Relaxed structures from a DFT study of these cases:
- Rh in place of one Pd atom in the top plane of the Pd(111) surface
- Rh in place of one Pd atom 2.3 Å below the Pd(111) surface
- Rh in place of one Pd atom 4.5 Å below the Pd(111) surface

They can include metastable forms, forms that only their symmetry keeps from distorting, and reference structures, such as a clean host or a free molecule. Many lattices were held, and may come from another functional. Learned potentials proposed many of the starting structures, and made any amorphous part.

A slab (53 Pd and 1 Rh atoms), relaxed in rev-vdW-DF2 with the first 18 atoms held:
54
Lattice="8.2915 0 0 -4.1457 7.1806 0 0 0 24.8" pbc="T T F"
Pd 0 1.596 5.5
Pd 2.764 1.596 5.5
Pd 5.528 1.596 5.5
Pd -1.382 3.989 5.5
Pd 1.382 3.989 5.5
Pd 4.146 3.989 5.5
Pd -2.764 6.383 5.5
Pd 0 6.383 5.5
Pd 2.764 6.383 5.5
Pd 1.382 0.798 7.757
Pd 4.146 0.798 7.757
Pd 6.91 0.798 7.757
Pd 0 3.191 7.757
Pd 2.764 3.191 7.757
Pd 5.528 3.191 7.757
Pd -1.382 5.585 7.757
Pd 1.382 5.585 7.757
Pd 4.146 5.585 7.757
Pd 0 0 10.006
Pd -1.381 2.394 10.002
Pd 1.38 2.394 10.002
Pd 4.145 2.393 9.997
Pd -2.763 4.788 10.002
Pd -0.001 4.787 10.008
Pd 2.762 4.788 10.002
Pd -1.382 7.179 10.002
Pd 1.381 7.179 10.002
Pd 2.763 1.595 12.245
Pd 5.529 1.595 12.245
Pd 4.146 3.991 12.245
Pd 0 1.597 12.259
Pd -1.383 3.989 12.264
Pd 1.384 3.988 12.263
Pd -2.763 6.382 12.259
Pd 0 6.385 12.263
Pd 2.763 6.382 12.259
Pd 1.383 0.798 14.504
Pd 4.147 0.796 14.489
Pd 6.91 0.798 14.504
Pd 0.001 3.191 14.515
Pd 2.763 3.193 14.489
Pd 5.53 3.193 14.489
Pd -1.382 5.586 14.515
Pd 1.384 5.586 14.515
Pd 4.147 5.585 14.504
Rh 4.147 2.396 16.632
Pd 0.002 0.002 16.769
Pd 2.776 0.019 16.769
Pd 5.518 0.02 16.769
Pd 1.403 2.395 16.769
Pd 6.89 2.395 16.769
Pd 0.002 4.789 16.773
Pd 2.775 4.77 16.769
Pd 5.519 4.77 16.769

A slab (53 Pd and 1 Rh atoms), relaxed in rev-vdW-DF2 with the first 18 atoms held:
54
Lattice="8.2915 0 0 -4.1457 7.1806 0 0 0 24.8" pbc="T T F"
Pd 0 1.596 5.5
Pd 2.764 1.596 5.5
Pd 5.528 1.596 5.5
Pd -1.382 3.989 5.5
Pd 1.382 3.989 5.5
Pd 4.146 3.989 5.5
Pd -2.764 6.383 5.5
Pd 0 6.383 5.5
Pd 2.764 6.383 5.5
Pd 1.382 0.798 7.757
Pd 4.146 0.798 7.757
Pd 6.91 0.798 7.757
Pd 0 3.191 7.757
Pd 2.764 3.191 7.757
Pd 5.528 3.191 7.757
Pd -1.382 5.585 7.757
Pd 1.382 5.585 7.757
Pd 4.146 5.585 7.757
Pd -0.001 0.001 9.999
Pd 2.764 0.001 10.002
Pd 5.526 0.001 10.002
Pd 1.385 2.392 10.008
Pd 4.145 2.393 10.002
Pd 6.906 2.392 10.007
Pd -2.764 4.787 9.999
Pd -0.001 4.791 10.008
Pd 2.763 4.787 9.999
Pd 4.145 3.992 12.248
Pd -2.765 6.384 12.248
Pd 2.763 6.384 12.249
Pd -0.001 1.597 12.252
Pd 2.772 1.592 12.267
Pd 5.517 1.592 12.267
Pd -1.383 3.991 12.252
Pd 1.381 3.991 12.252
Pd -0.001 6.395 12.268
Pd 1.389 0.803 14.494
Rh 4.145 0.801 14.496
Pd 6.9 0.803 14.495
Pd -0.001 3.195 14.499
Pd 2.765 3.187 14.494
Pd 5.524 3.187 14.494
Pd -1.378 5.595 14.494
Pd 1.375 5.594 14.495
Pd 4.144 5.588 14.491
Pd 2.772 0.011 16.735
Pd 5.517 0.01 16.736
Pd 4.145 2.387 16.735
Pd -0.002 0.006 16.75
Pd -1.382 2.4 16.761
Pd 1.379 2.399 16.761
Pd -2.765 4.792 16.75
Pd -0.002 4.79 16.761
Pd 2.761 4.791 16.75

A slab (53 Pd and 1 Rh atoms), relaxed in rev-vdW-DF2 with the first 18 atoms held:
54
Lattice="8.2915 0 0 -4.1457 7.1806 0 0 0 24.8" pbc="T T F"
Pd 0 1.596 5.5
Pd 2.764 1.596 5.5
Pd 5.528 1.596 5.5
Pd -1.382 3.989 5.5
Pd 1.382 3.989 5.5
Pd 4.146 3.989 5.5
Pd -2.764 6.383 5.5
Pd 0 6.383 5.5
Pd 2.764 6.383 5.5
Pd 1.382 0.798 7.757
Pd 4.146 0.798 7.757
Pd 6.91 0.798 7.757
Pd 0 3.191 7.757
Pd 2.764 3.191 7.757
Pd 5.528 3.191 7.757
Pd -1.382 5.585 7.757
Pd 1.382 5.585 7.757
Pd 4.146 5.585 7.757
Pd 0 0 9.998
Pd -1.382 2.394 9.998
Pd 1.382 2.394 9.998
Pd 4.146 2.395 9.995
Pd 0 4.798 10.012
Pd 2.765 4.787 9.996
Pd 5.527 4.787 9.996
Pd -1.373 7.176 10.012
Pd 1.373 7.176 10.012
Pd 0 1.597 12.248
Pd 2.768 1.589 12.246
Pd 5.523 1.589 12.246
Pd -1.378 3.998 12.246
Pd 1.378 3.998 12.246
Pd 4.146 3.99 12.244
Pd -2.755 6.384 12.246
Pd 2.755 6.384 12.246
Rh 0 6.384 12.256
Pd 1.381 0.801 14.494
Pd 4.146 0.793 14.474
Pd 6.912 0.801 14.494
Pd 0 3.192 14.494
Pd 2.762 3.193 14.486
Pd 5.529 3.193 14.486
Pd -1.375 5.591 14.474
Pd 1.376 5.591 14.474
Pd 4.146 5.589 14.487
Pd 2.765 0.005 16.747
Pd 5.528 0.005 16.747
Pd 4.146 2.391 16.736
Pd -2.756 4.795 16.736
Pd 0.001 4.792 16.747
Pd 2.758 4.795 16.736
Pd 0.001 0.004 16.755
Pd -1.382 2.399 16.756
Pd 1.383 2.399 16.755
